{"compound": "hydrogen-passivated silicon (110) surface outside the reaction site", "system": "reaction Ge2H6(g) → GeH3* + GeH3* (dissociative adsorption; GeH3 goes to the Si atom and GeH3 to the Ge atom) at two bonded surface atoms (bare Si and bare Ge), surface supercell of 1.25 nm²", "method": "transition-state theory on HSE06-D3(BJ)//r2SCAN+rVV10 with a ωB97M-V cluster correction", "remark": "r2SCAN+rVV10 missed its lab check on barriers", "log k (base 10, s⁻¹) referenced to the adsorbed state, T = 800 °C": 9.3, "log k (base 10, s⁻¹) referenced to the adsorbed state, T = 1000 °C": 9.8}
{"compound": "otherwise clean Si (001)-2×1 surface with +3.0% in-plane lattice strain", "system": "reaction H* + H* → H2(g) (recombinative desorption) at neighbouring atoms of two dimers in one row (Si-H and Si-H), surface supercell of 2.51 nm²", "method": "transition-state theory on HSE06-D3(BJ)//r2SCAN+rVV10", "remark": "r2SCAN+rVV10 missed its lab check on barriers; a bare dimer is flat rather than buckled in some state; on this stretched face a flat dimer may be lower", "lg(k/s⁻¹) at 400 °C": -2.5, "lg(k/s⁻¹) at 600 °C": 1.3, "lg(k/s⁻¹) at 800 °C": 3.7, "lg(k/s⁻¹) at 1000 °C": 5.3}
{"compound": "β-Si3N4(0001) surface with 6.0 NH2/nm² and 6.0 NH/nm²", "system": "reaction N-AlMe(OiPr)* + NH3 → N-Al(NH2)(OiPr)* + CH4 (co-reactant's ligand exchange; following N-H* + AlMe2(OiPr) → N-AlMe(OiPr)* + CH4; the grafted Al is bonded to one N and two NH2 of the surface), surface supercell of 1.50 nm²", "method": "transition-state theory on r2SCAN+rVV10", "remark": "this method missed its lab check on barriers; a lower path may exist", "log k (base 10, s⁻¹) referenced to the adsorbed state, T = 300 °C": 3.7, "log k (base 10, s⁻¹) referenced to the adsorbed state, T = 400 °C": 5.1}
{"compound": "hydroxylated α-cristobalite SiO2(101) with 4.9 single silanols per nm²", "system": "reaction O-H* + SiMe3(OEt) → O-SiMe3* + EtOH (first ligand exchange), surface supercell of 1.63 nm²", "method": "transition-state theory on ωB97M-V//r2SCAN+rVV10 with a CCSD(T) cluster correction", "remark": "r2SCAN+rVV10 missed its lab check on barriers", "log k (base 10, s⁻¹) referenced to the adsorbed state, T = 100 °C": -6.5, "log k (base 10, s⁻¹) referenced to the adsorbed state, T = 200 °C": -2.8, "log k (base 10, s⁻¹) referenced to the adsorbed state, T = 300 °C": -0.3, "log k (base 10, s⁻¹) referenced to the adsorbed state, T = 400 °C": 1.4}